| Compound | Case | Functional | Remark | Result |
|---|---|---|---|---|
| amorphous InGaZnO₄ generated with a cooling rate of 3 K/ps | O atom (neighbours Ga at 1.84 Å (which has 4 O), Ga at 1.86 Å (4 O), Zn at 2.07 Å (5 O); H at 2.27 Å; 2.27 Å from the defect) at interstitial H (charge -1; as H on metal; nearest metals In at 1.8 Å, Ga at 1.9 Å, Ga at 2.5 Å, Ga at 2.8 Å and In at 3.8 Å) | HSE06 on r2SCAN geometries | such values missed their lab check; a learned potential made the glass; usually not the lowest form at this charge; includes a lasting rearrangement of the glass | quadrupole coupling C_Q of ¹⁷O -3.87 MHz; field-gradient asymmetry η 0.75 |
| amorphous HfO₂ with a surface OH density of 6.7 nm⁻² | band of the bend of OH bonded to two Hf (the 5th highest in wavenumber of 5 such; one mode per cell), cell area 1.2 nm² | r2SCAN+rVV10 | not checked against measurements; one small patch, and a learned potential made the glass | infrared intensity (per cell, field normal to the surface) 30 km/mol |
| two-atom system of uncharged Be and Y in free space | ΔE = E_pair − ΣE_atom, lowest electronic state identified | scalar-relativistic Hartree-Fock | not checked against measurements | interaction energy (1.4 Å apart) 9.546 eV; interaction energy (1.5 Å apart) 7.183 eV; interaction energy (1.6 Å apart) 5.465 eV; interaction energy (1.8 Å apart) 2.893 eV; interaction energy (2 Å apart) 1.346 eV; interaction energy (2.2 Å apart) 0.425 eV |
| fluorinated wurtzite ZnO(10-10), with 11.9 F per nm² | ligand transfer F* + TiCl4 → Cl* + TiFCl3, which hands Cl to a top Zn atom (originally bonded to 4 F and 1 O), 1.34 nm² cell | ωB97M-V//r2SCAN+rVV10 | not checked against measurements; the surface is metastable, as it has a lower form | reaction energy (from the separated reactants to the separated products) -0.81 eV; reaction energy (from the separated reactants to the adsorbed products, before desorption) -0.71 eV |